Calculated properties

Within r²SCAN, Be(OH)2 (P212121) is found to have a percent change in lattice parameter a per 1% change in volume of 0.44, a percent change in lattice parameter b per 1% change in volume of 0.36 and a Δc/c (%) per 1% ΔV/V of 0.20.

Within r²SCAN, YAu (Cmcm) is found to have a percent change in lattice parameter a per 1% change in volume of 0.50, a percent change in lattice parameter b per 1% change in volume of 0.23 and a Δc/c (%) per 1% ΔV/V of 0.27.

Within r²SCAN, WO3 (P63cm) is found to have a percent change in lattice parameter a per 1% change in volume of 0.25 and a Δc/c (%) per 1% ΔV/V of 0.50.

Within r2SCAN+rVV10, Ag₃SbSe₄ (I-42m) is found to have a percent change in lattice parameter a per 1% change in volume of 0.33 and a Δc/c (%) per 1% ΔV/V of 0.33.

InTeI (P21/c) was studied in r2SCAN+rVV10, where its percent change in lattice parameter a per 1% change in volume equals 0.75, its percent change in lattice parameter b per 1% change in volume equals 0.16 and its Δc/c (%) per 1% ΔV/V equals 0.07.

CoPd₂ (I4/mmm) was studied in r²SCAN, where its percent change in lattice parameter a per 1% change in volume equals 0.31 and its Δc/c (%) per 1% ΔV/V equals 0.38.

ZrGeO4 (I41/amd) was studied in r²SCAN, where its percent change in lattice parameter a per 1% change in volume equals 0.40 and its Δc/c (%) per 1% ΔV/V equals 0.21.

Sr₂Ta₂O₇ (Cmcm) was studied in r²SCAN, where its percent change in lattice parameter a per 1% change in volume equals 0.17, its percent change in lattice parameter b per 1% change in volume equals 0.52 and its Δc/c (%) per 1% ΔV/V equals 0.31.